DFT results

compound, space group, system, theory, remark, result
"O-deficient, Sc-doped monoclinic Hf₀.₅Zr₀.₅O₂ (P21/c), 6.25% of cation sites holding Sc and 1.56% of O sites empty for charge neutrality", -, "lattice-matched to the polar phase's (001) plane under -1% biaxial strain, own minimum-energy orientation, cation disorder from a single Hf₁₅Zr₁₅Sc₂O₆₃ SQS", r²SCAN+rVV10, -, mean Bader charge of Sc 2.11 e; mean Bader charge of Hf 2.71 e; mean Bader charge of Zr 2.68 e; mean Bader charge of O -1.35 e
reaction RhCp(CO)* → Rh(CO)* + (Cp)* on Al/Rh-terminated RhAl(110), -, -, r²SCAN+rVV10//rev-vdW-DF2, the same calculation in rev-vdW-DF2 missed its lab check, activation barrier from the adsorbed reactant 0.94 eV
amorphous In-Ga-Zn-O (In:Ga:Zn = 4:2:3), -, "O atom (bonded to 3 In and 1 Ga; 3.83 Å from the defect) at an O vacancy holding two H (charge +2; as one H on metal and a hydroxyl; the missing O was bonded to 4 In; nearest metals In at 2.1 Å, In at 2.3 Å, In at 2.6 Å, In at 2.6 Å and In at 3.3 Å)", r²SCAN, "not checked against measurements; a learned potential made the glass; without the cell's charged background, about 0.2 eV higher per unit of positive charge; with the core hole its sign may differ", initial-state O 1s binding-energy shift (relative to its element's mean in the defect-free film) -0.13 eV; initial-state O 1s binding-energy shift (relative to the same atom without the defect) -0.02 eV
polar o-HfO₂ with 6.25% of the cations replaced by Gd and 1.56% of the O sites left vacant as compensation, -, "(111) layer biaxially strained by +3%, one Hf₃₀Gd₂O₆₃ quasirandom cell, no configurational averaging", GGA-PBEsol, not checked against measurements; 4f levels left out, calculated band gap (counting any defect levels) 3.5 eV
CoCl₂ (101̄4) surface, -, "reaction Co* + 2 Cl* + 2 NMe3(g) → Co vacancy + CoCl2(NMe3)2(g) at a top Co atom (originally bonded to 5 Cl), surface unit cell of 1.49 nm²", rev-vdW-DF2//r²SCAN+rVV10, not checked against measurements, overall reaction energy per atom removed -0.28 eV
amorphous SiO2 with 4.1 OH per nm², -, "reaction [C2H3O2]* + HfCp(NMe2)3 → NMe2* + [C2H3O2]Hf(C5H5)(NMe2)2 (HfCp(NMe2)3 = (cyclopentadienyl)tris(dimethylamido)hafnium) at a full inhibitor layer of acetic acid (bound by AcOH + OH* → C2H3O2* + H2O; 3.4 per nm²), less one molecule per cell,, 1.45 nm² cell", r²SCAN+rVV10, an unconfirmed saddle; one patch of a glass that a learned potential made; the slab has a lower form, Bader charge of the reacting Si atom at the transition state 3.32 e; Bader charge of the reacting O atom at the transition state -1.42 e; Bader charge of the reacting Hf atom at the transition state 2.36 e; Bader charge of the reacting N atom at the transition state -1.22 e
uncovered (0001) face of ruthenium, -, "surface Ru atom (bonded to 9 Ru, and to Al of the adsorbate; level with the adsorbate-free surface's top heavy atom; one of 3 alike) beside reacted AlMe2Cl (split into CH3Al (on Ru), CH3 (on Ru) and Cl (on Ru)), 0.99 nm⁻² coverage", r²SCAN+rVV10, other products may be lower, shortest bond length Ru-Ru 2.58 Å; longest bond length Ru-Ru 2.77 Å; bond length Ru-Al (to the adsorbate) 2.51 Å
rock salt GaN with B on 4.17% of the cation sites, -, "stress-free, one quasi-random Ga46B2N48 cell", HSE06 on r²SCAN+rVV10 geometries, not checked against measurements, highest filled level relative to the wurtzite phase's (aligned at the anions) 0.13 eV; lowest empty level relative to the wurtzite phase's (aligned at the anions) -0.98 eV
a free-standing (100) film of 6 cation layers cut from polar orthorhombic (Pca21) Hf0.5Zr0.5O2, -, "polar axis c, Hf and Zr in alternate planes, 1×2 cell, bare, doped with 1 La for Hf and 1 interstitial H per 51 Å² cell, dopants in the outermost cation layer at the face with the lower vacuum level before doping", r²SCAN+rVV10, not checked against measurements; the doped film is only metastable, mean effective coordination number of La 3.9; mean bond length of La 2.322 Å; mean Bader charge of La 2.18 e; shortest distance from La to H 2.92 Å; mean change in the bond vectors far from the dopants 0.01 Å
clean (111) facet of Cu, -, "reaction Hf(NMe2)4 → C8H23HfN4* + H* (by C-H scission; Hf(NMe2)4 = tetrakis(dimethylamido)hafnium) at a full inhibitor layer of CF3COOH (bound by CF3COOH → C2O2F3* + ½ H2; 6.1 per nm²), 1.48 nm² surface unit cell", r²SCAN+rVV10, "not checked against measurements; a higher saddle may lie on the way; a surface atom is drawn up, over an unknown barrier; an unconfirmed saddle; the inhibitors move aside, over an unknown barrier", transition-state energy (relative to the separated reactants) 2.24 eV
cubic silicon, #227, "cleavage along a (111) plane decorated with H interstitials, H at the cleaved surface after relaxation, H areal density 3.9 nm⁻², i.e. 1 per 2 in-plane primitive cells, uncharged cell, interlayer spacing 2.36 Å at the cut", r²SCAN, -, Bader charge of H -0.63 e; shortest H-Si distance 1.492 Å; height of H above the outermost host atom 1.49 Å; magnetic moment of H 0.00 μB
"fluorinated In₂O₃(111) in the bixbyite structure, with 3.4 bridging F nm⁻², after replacing 1.7 O nm⁻² by 2 F each", -, surface unit cell of 1.78 nm², r²SCAN+rVV10, -, highest occupied level of the slab (relative to vacuum) -7.48 eV; lowest unoccupied level of the slab (relative to vacuum) -5.64 eV
the aqueous oxidation of the Ge-Si bond of Ge(SiH3)(OH)2-SiH3 (a cluster model of SiGe) by peracetic acid with HF, -, "3 further explicit waters, etchant at 1 mol/L, its parts already together, an alternative to the lowest path found, multistep oxidation", ωB97M-V/SMD//B3LYP-D4, this method missed its lab check; ωB97M-V's barriers for Ge and SiGe are far above those from measured etch rates, Gibbs energy barrier at 25 °C (largest rise from the reactants or any minimum reached first) 86.4 kJ/mol
monoclinic HfO2, P21/c, "C on O's site, on the O site with 4 Hf neighbours at a mean 2.20 Å, net spin 0 μB at charge 0 and 1 μB at charge -1", r²SCAN, "one charge is never the lowest (negative U); the spin is unsure; a lower electronic state was found; the carrier changes its orbital on the way; one vibration describes it poorly; the host also self-traps holes; from an extrapolated curve; such barriers missed their lab check, and real ones can be far lower", classical capture barrier from the configuration-coordinate curves (hole capture at charge -1) 0.01 eV
gaseous Cu(acac)(N2), -, name: (acetylacetonato)(dinitrogen)copper, binary-encounter-Bethe (BEB) theory on Hartree-Fock orbitals with an ωB97M-V threshold, not checked against measurements; Hartree-Fock's electronic state may differ from DFT's, total electron-impact ionization cross section at 70 eV 18.2 Å²; total electron-impact ionization cross section at 100 eV 18.7 Å²; total electron-impact ionization cross section at 200 eV 16.3 Å²; total electron-impact ionization cross section at 500 eV 10.5 Å²; total electron-impact ionization cross section at 1000 eV 6.66 Å²
HfBr3, P63/mcm, -, rev-vdW-DF2, not checked against measurements; has imaginary modes; open d shells are described poorly without a U, harmonic free energy of formation at 200 °C (from solid Hf and Br2 gas at 1 bar) -1.249 eV/atom; harmonic free energy of formation at 300 °C (from solid Hf and Br2 gas at 1 bar) -1.191 eV/atom; harmonic free energy of formation at 400 °C (from solid Hf and Br2 gas at 1 bar) -1.135 eV/atom